First-principles data

When rhombohedral Ca2TeS (space group R3m, rhombohedral) is calculated with r2SCAN+rVV10, the calculated direct gap E_g^dir is 2.75 eV. We ran r2SCAN+U on rhombohedral ZnFe(CO3)2 (space group R-3, rhombohedral) and found that its calculated direct gap E_g^dir is 3.35 eV. When tetragonal Al2TeSe2 (space group I4_1md, tetragonal) is calculated with HSE06 hybrid DFT, the calculated direct gap E_g^dir is 3.40 eV and the calculated electronic band gap E_g with SOC included is 3.14 eV. When orthorhombic CdInSbTe (space group Pmn2_1, orthorhombic) is calculated with HSE06 hybrid DFT, the calculated direct gap E_g^dir is 0.78 eV.